At the HSE06 level, TiCuAl<sub>2</sub> intermetallic [#123] (remark: doubtful: it includes the strain energy of another functional's geometry) shows an enthalpy of formation of -0.4 eV/atom. According to r2SCAN+D3(BJ), In<sub>3</sub>Ga<sub>3</sub>S<sub>3</sub>TeSe<sub>2</sub> [#157] has a density ρ of 4.883 g/cc, a mean distance to the closest neighbouring atom of 2.519 angstrom, a unit-cell edge length a of 6.666 angstrom, a lattice parameter c of 8.266 angstrom, a mean nearest-neighbour (NN) distance of selenium for a coordination number of 3 of 2.593 angstrom and a mean nearest-neighbour (NN) distance of tellurium for a coordination number of 3 of 2.770 angstrom.